Crystal & Space group & Case & Method & Result \\
\hline
TaMn$_3$ & Fm$\bar{3}$m & j: 1.05, double counting: fixed, bands: r2scan, kelvin: 600, wavelength: 5000 & r2SCAN+DMFT at 600 K with J = 1.05 eV and a fixed double counting & calculated paramagnetic-state gap in the dynamical mean-field theory calculation of optical properties 0.0 eV; R(5000 nm) from DMFT 84 %; DMFT absorption coefficient at 5000 nm 29.1 per μm; optical spectral weight ratio SW_DMFT/SW_band (0.5 eV cutoff) 70 %; DMFT solar absorptance of a flat metal surface 37 %; DMFT luminous transmittance of a 10 nm thick metallic film 21 % \\
SbAsTe3 & C2/m & - & HSE06 & calculated energy gap 0.84 eV \\